Simulation summary

r2SCAN+rVV10 predicts that C20H14F4I2N4O2 (P-1, no. 2) has a quadrupole coupling size (I) of 2173 MHz and a highest NQR line (I) of 651 MHz.
r2SCAN meta-GGA gives SrCo2GaN (Cmcm) a quadrupole coupling size (Co) of 46.3 MHz, a highest NQR line (Co) of 9.49 MHz, a field gradient Vzz (Ga) of 8.58 ×10²¹ V/m², a field gradient's asymmetry (Ga) of 0.10, a quadrupole coupling size (Ga) of 35.5 MHz and a highest NQR line (Ga) of 17.8 MHz.
r2SCAN+rVV10 gives C13H21BrMgO (P-1, no. 2) a quadrupole coupling size (O) of 11.4 MHz, a highest NQR line (O) of 3.14 MHz, a field gradient Vzz (Br) of -10.1 ×10²¹ V/m², a field gradient's asymmetry (Br) of 0.26, a quadrupole coupling size (Br) of 75.8 MHz and a highest NQR line (Br) of 38.3 MHz.
r2SCAN meta-GGA predicts that Hf1 Pd1 Pt6 (P4/mmm, no. 123) has a quadrupole coupling size (Pd) of 53.7 MHz and a highest NQR line (Pd) of 16.1 MHz.
r2SCAN meta-GGA predicts that Ba3 Co1 N2 O1 (P4/mmm, no. 123) has a quadrupole coupling size (O) of 0.914 MHz, a highest NQR line (O) of 0.274 MHz, a field gradient Vzz (N) of -2.42 ×10²¹ V/m², a field gradient's asymmetry (N) of 0.02, a quadrupole coupling size (N) of 1.20 MHz and a highest NQR line (N) of 0.905 MHz.
r2SCAN+rVV10 predicts that Rb2Ag2ZrSe2S2 (C2) has a quadrupole coupling size (Zr) of 5.53 MHz, a highest NQR line (Zr) of 1.53 MHz, a field gradient Vzz (Se) of 10.7 ×10²¹ V/m², a field gradient's asymmetry (Se) of 0.85, a field gradient Vzz (S) of 5.93 ×10²¹ V/m² and a field gradient's asymmetry (S) of 0.51.
r2SCAN meta-GGA predicts that Ca1 In2 N2 (R-3m, no. 166) has a quadrupole coupling size (In) of 49.2 MHz, a highest NQR line (In) of 8.21 MHz, a field gradient Vzz (N) of -0.61 ×10²¹ V/m², a field gradient's asymmetry (N) of 0.00, a quadrupole coupling size (N) of 0.301 MHz and a highest NQR line (N) of 0.226 MHz.
r2SCAN+rVV10 predicts that Cl8 K1 Pa1 Rb2 (P2/m, no. 10) has a quadrupole coupling size (K) of 4.44 MHz and a highest NQR line (K) of 2.27 MHz.
r2SCAN meta-GGA gives Cu1 Ni1 Pt2 (R-3m, no. 166) a quadrupole coupling size (Cu) of 10.8 MHz and a highest NQR line (Cu) of 5.38 MHz.
r2SCAN meta-GGA gives H1 Ni1 Si1 Th1 (P3m1, no. 156) a quadrupole coupling size (Ni) of 10.1 MHz, a highest NQR line (Ni) of 5.04 MHz, a field gradient Vzz (Si) of 1.09 ×10²¹ V/m², a field gradient's asymmetry (Si) of 0.00, a field gradient Vzz (H) of 0.18 ×10²¹ V/m² and a field gradient's asymmetry (H) of 0.00.
r2SCAN meta-GGA predicts that Cu1 Mn1 O1 Se1 (P4/nmm, no. 129) has a quadrupole coupling size (Mn) of 11.2 MHz, a highest NQR line (Mn) of 3.32 MHz, a field gradient Vzz (O) of -9.38 ×10²¹ V/m², a field gradient's asymmetry (O) of 0.02, a quadrupole coupling size (O) of 5.80 MHz and a highest NQR line (O) of 1.74 MHz.
r2SCAN meta-GGA predicts that Ba3 Bi2 Mg1 O9 (P-3m1, no. 164) has a quadrupole coupling size (Mg) of 0.277 MHz and a highest NQR line (Mg) of 0.083 MHz.
r2SCAN+rVV10 predicts that Co1 Ni2 S6 (C2/m, no. 12) has a quadrupole coupling size (Co) of 32.7 MHz and a highest NQR line (Co) of 6.96 MHz.
r2SCAN meta-GGA gives Ga2 Mg1 Pd5 (I4/mmm, no. 139) a quadrupole coupling size (Ga) of 0.583 MHz and a highest NQR line (Ga) of 0.295 MHz.
r2SCAN meta-GGA gives SrAcON (P4/mmm) a quadrupole coupling size (N) of 0.889 MHz and a highest NQR line (N) of 0.666 MHz.
r2SCAN+rVV10 gives B2 Ca1 Se6 (Cmce, no. 64) a quadrupole coupling size (B) of 0.301 MHz and a highest NQR line (B) of 0.171 MHz.